* Pd7Al2Si2 in Imm2: r2SCAN meta-GGA mean Bader basin volume (Pd) 18.0 Å³, mean Bader basin volume (Al) 6.1 Å³, mean Bader basin volume (Si) 11.0 Å³
* ScZn17Al in R3m: r2SCAN meta-GGA mean Bader basin volume (Sc) 12.7 Å³, mean Bader basin volume (Zn) 15.1 Å³, mean Bader basin volume (Al) 16.7 Å³
* Li3V2F8 in P21/c: r2SCAN+U mean Bader basin volume (Li) 3.0 Å³, mean Bader basin volume (V) 8.9 Å³, mean Bader basin volume (F) 14.0 Å³
* C17H12Br2S5 in P-1: r2SCAN+rVV10 mean Bader basin volume (C) 10.6 Å³, mean Bader basin volume (H) 6.6 Å³, mean Bader basin volume (S) 26.3 Å³, mean Bader basin volume (Br) 35.9 Å³
* ScHfB4 in Immm: r2SCAN meta-GGA mean Bader basin volume (Sc) 9.1 Å³, mean Bader basin volume (Hf) 11.8 Å³, mean Bader basin volume (B) 9.7 Å³
* Rh2Pt8Sb in C2/m: r2SCAN meta-GGA mean Bader basin volume (Rh) 13.7 Å³, mean Bader basin volume (Pt) 16.1 Å³, mean Bader basin volume (Sb) 14.4 Å³
* CH4LiN3 in P21/c: r2SCAN+rVV10 mean Bader basin volume (Li) 3.2 Å³, mean Bader basin volume (C) 4.9 Å³, mean Bader basin volume (N) 16.1 Å³, mean Bader basin volume (H) 3.4 Å³
* VNiGa2 in P4/mmm: r2SCAN meta-GGA mean Bader basin volume (V) 12.0 Å³, mean Bader basin volume (Ni) 11.9 Å³, mean Bader basin volume (Ga) 14.1 Å³